* cubic cobalt (Fm-3m, no. 225), Cu_Co + O_i defect complex, supercell of 108 sites, pair distance 2.00 Å, 4 shared host neighbours, O with 5 neighbouring Co: DFT-r2SCAN excess relaxation volume of the pair over the two separated defects combined 0.2 Å3, max. displacement of a matrix atom 0.20 Å, Cu Bader charge 0.04 e, closest Cu-Co contact 2.42 Å, off-centre shift of copper relative to its lattice site 0.17 Å, O Bader charge -1.16 e
* a shorted capacitor of wurtzite Al0.67Sc0.33N (0001) between Ti-ended TiN(111) electrodes, 8 cation planes thick, ordered alloy with zigzag chains of the rarer cation, rock-salt TiN strained to fit the film, abrupt single-domain model, with 1 N removed and 1 O added for each outermost cation at its top interface, polarized toward the top interface: RPBE on r²SCAN+rVV10 geometries (remark: not checked against measurements; the electrode is strained by up to 5.6%; a band edge is near the Fermi level in r2SCAN+rVV10, so carriers may spill into the film) through-thickness electric field in the film (positive along P, negative against it) -2.1 MV/cm
* (101) surface of α-cristobalite SiO<sub>2</sub> with a single-silanol density of 4.9 nm⁻², intact adsorbed TaBr5, coverage = 0.61/nm2: r²SCAN on r²SCAN+rVV10 geometries ΔVL on adsorption with respect to the adsorbate-free substrate 0.30 eV
* bare W(110), surface W atom (bonded to 10 W, and to Cl of the adsorbate; level with the adsorbate-free surface's top heavy atom; one of 2 alike) beside the adsorbed product of the step TiCl4 → TiCl3* + Cl*, coverage 0.88 per nm²: RPBE ΔSCF on r²SCAN+rVV10 geometries (remark: its lab check passed, but had no case like this; the product may have lower forms) W 4f7/2 core-level binding energy (CLBE, Fermi-level reference, aligned to one measured peak) 31.24 eV, E<sub>B</sub>(W 4f7/2) − E<sub>B</sub>(substrate W 4f7/2) -0.15 eV